Computed values

Crystal; Symmetry; Case; Theory; Remark; Result
H at an interstitial site in amorphous In-Ga-Zn oxide (In:Ga:Zn = 1:4:1 at. ratio); -; model 5 (174 atoms/cell); HISS + transition-state theory with r2SCAN prefactors; "a learned potential made the glass; the activation energy is too high, to judge by measurements; the highest saddle's energy is only estimated"; "log10 of the defect's diffusivity in cm²/s (charge +1, at 100 °C) -23.0; log10 of the defect's diffusivity in cm²/s (charge +1, at 200 °C) -18.3; log10 of the defect's diffusivity in cm²/s (charge +1, at 300 °C) -15.3; log10 of the defect's diffusivity in cm²/s (charge +1, at 400 °C) -13.2"
the reaction TiCpCl2* → TiCl2* + (Cp)* on Si-terminated C54-TiSi2(111); -; -; harmonic transition-state theory on RPBE//rev-vdW-DF2; the saddle is mainly another motion than the bond's breaking; "log10 of the forward rate constant in s⁻¹ (200 °C) 2.0; log10 of the forward rate constant in s⁻¹ (300 °C) 3.9; log10 of the forward rate constant in s⁻¹ (400 °C) 5.3"
platinum dialuminide; Fm-3m, #225; Al_i, in an interstitial hole (non-split), lowest formation energy among the sites found; r2SCAN meta-GGA; -; "relaxation volume (96-site supercell) 6.5 Å³; Bader charge of the interstitial Al atom 1.71 e"
hydroxylated (101) face of α-cristobalite (SiO2) bearing 4.9 Q³ silanols per nm²; -; "etch step (*O)3ZrF + HF(g) → (*O)2ZrF2···*OH (HF adding across the Zr-O back bond; Zr in place of the reacting Si atom), cell area 1.63 nm²"; HSE06-D3(BJ)//r2SCAN+rVV10 with a CCSD(T) cluster correction; not checked against measurements; reaction energy (from the separated reactants to the product) -0.80 eV
HfO2, tetragonal, S.G. P42/nmc, cation sites 3.12% Sc and 3.12% Ta; -; cell and ions relaxed to zero stress, single Hf30ScTaO64 SQS cell; HSE06 hybrid DFT; "not checked against measurements; the tetragonal cell is distorted, and is tetragonal only on average"; theoretical band gap (counting any defect levels) 5.62 eV
amorphous In-Zn-O with In:Zn = 1:3; -; "O atom (bonded to 1 In and 3 Zn; 3.98 Å from the defect) at an O vacancy (charge 0; the missing O was bonded to 2 In and 2 Zn; nearest metals In at 1.4 Å, Zn at 2.1 Å, In at 2.7 Å, Zn at 3.2 Å and Zn at 3.3 Å)"; HSE06 on r2SCAN geometries; "such values missed their lab check; a learned potential made the glass; includes a lasting rearrangement of the glass; the sign means little, as η is near 1"; quadrupole coupling C_Q of ¹⁷O -1.53 MHz
Si(100)-(2×1) with the dangling bond of every dimer atom saturated by one H; -; adsorbed product of the step Si-H* + Ti(NMe2)4 → Si-Ti(NMe2)3* + HNMe2, adsorbed at an areal density of 0.85/nm²; r2SCAN on r2SCAN+rVV10 geometries; the product may have lower forms; shift of the vacuum level by the adsorbate (relative to the adsorbate-free surface) -1.00 eV
gaseous LaH; -; name: lanthanum monohydride; ωB97M-V//ωB97X-D3(BJ); "not checked against measurements; spin-contaminated; not a one-electron transition, so may not be a spectrum's first strong band"; vertical ionization energy 5.50 eV